DFT results

| formula | space group | case | theory | result | measured |
|---|---|---|---|---|---|
| Sc2ZrN2 | R-3m | - | r2SCAN+D3(BJ) | minimum optical phonon frequency ω_min at the Γ point (imaginary modes negative) 155.4 cm^-1 | - |
| tetragonal Pd₄TiMg₃ | P4/mmm | - | PET-OMat-S (machine-learned potential) | minimum optical phonon frequency ω_min at the Γ point (imaginary modes negative) 62.86 cm^-1 | - |
| hexagonal NiTaAs | P6₃/mmc | - | DFT-PBEsol | minimum optical phonon frequency ω_min at the Γ point (imaginary modes negative) 76.09 cm^-1 | - |
| tetragonal ZnRu₆Si | P4/mmm | in the unit cell of Fe₆ZnSi | hybrid DFT (HSE06) | minimum optical phonon frequency ω_min at the Γ point (imaginary modes negative) -68.12 cm^-1 | - |
| CdSc2O4 | P-42m | - | DFT-PBEsol | minimum optical phonon frequency ω_min at the Γ point (imaginary modes negative) 102.8 cm^-1; ⟨ε∞⟩ 3.762; orientationally averaged refractive index in the long-wavelength limit 1.940 | - |
| orthorhombic CuV₂ | Fmmm | - | PET-MAD-S 1.6 (machine-learned potential) | minimum optical phonon frequency ω_min at the Γ point (imaginary modes negative) 96.49 cm^-1 | - |
| orthorhombic CaK₂H₃F | Immm | biaxially strained by +1% in the (001) plane | PET-MAD-S 1.6 (machine-learned potential) | minimum optical phonon frequency ω_min at the Γ point (imaginary modes negative) 58.20 cm^-1 | - |
| tetragonal SnIn₂Hf | I4̄m2 | - | DFT-PBEsol | minimum optical phonon frequency ω_min at the Γ point (imaginary modes negative) 70.98 cm^-1 | - |
| rhombohedral ZnLiSH | R3̄m | - | DFT (r2SCAN) | minimum optical phonon frequency ω_min at the Γ point (imaginary modes negative) 59.92 cm^-1; ⟨ε∞⟩ 4.563; orientationally averaged refractive index in the long-wavelength limit 2.136; birefringence n∥ − n⊥ relative to the optic axis -0.135 | - |
| orthorhombic BiGa₂AsO₈ | Cmmm | - | SevenNet-0 (machine-learned potential) | minimum optical phonon frequency ω_min at the Γ point (imaginary modes negative) 87.88 cm^-1 | - |
| cubic SnGaPd | F4̄3m | - | hybrid DFT (HSE06) | minimum optical phonon frequency ω_min at the Γ point (imaginary modes negative) 128.3 cm^-1 | - |
| BaAl2AuZn | I4mm | - | PET-MAD-S 1.6 (machine-learned potential) | minimum optical phonon frequency ω_min at the Γ point (imaginary modes negative) 79.36 cm^-1 | - |
| CdI2-type silicon disulfide | - | +1% strain along [112̄0], no Poisson relaxation | PBEsol+D3(BJ) | minimum optical phonon frequency ω_min at the Γ point (imaginary modes negative) 249.4 cm^-1 | - |
| beta-aluminum titanate | Cmcm | +2.4% strain along [010], no Poisson relaxation | DFT-PBEsol | minimum optical phonon frequency ω_min at the Γ point (imaginary modes negative) 155.8 cm^-1; ⟨ε∞⟩ 4.177; orientationally averaged refractive index in the long-wavelength limit 2.044 | unstrained Al2TiO5 (Cmcm): refractive index 2.025 (at 589 nm, least principal value) |
| CdHgS2 | I-42d | +1.5% biaxial strain in the (100) plane | SevenNet-0+D3(BJ) (machine-learned potential) | minimum optical phonon frequency ω_min at the Γ point (imaginary modes negative) 25.39 cm^-1 | - |
| orthorhombic MoWSiN | Pmm2 | - | DFT-PBEsol | minimum optical phonon frequency ω_min at the Γ point (imaginary modes negative) 130.9 cm^-1 | - |